DFT results

Formula, System, Method, Remark, "Log10 of the reaction probability per collision from the gas (300 °C, if the layer doesn't block it)"
reaction MoH2Cp2* → MoHCp2* + H* on Mo(110) precovered with 11.4 NH per nm², slab cell with a surface area of 1.75 nm², harmonic transition-state theory on r²SCAN+rVV10//rev-vdW-DF2, "the same calculation in rev-vdW-DF2 missed its lab check on clean surfaces' barriers; may be too fast, as any rise to the separated fragments isn't counted", -11.5
H₂O(a) → OH(a) + H(a) on the Rh(111) surface with a preadsorbed oxygen density of 7.9 atoms/nm², slab cell with a surface area of 1.01 nm², harmonic transition-state theory on rev-vdW-DF2, "this method missed its lab check on clean surfaces' barriers; the barrier may be too high, as the path starts above the reactants' lowest state; the layer rearranges into a higher form than its reference, and a lower one may exist; the search may have missed a lower arrangement of the layer", -15.8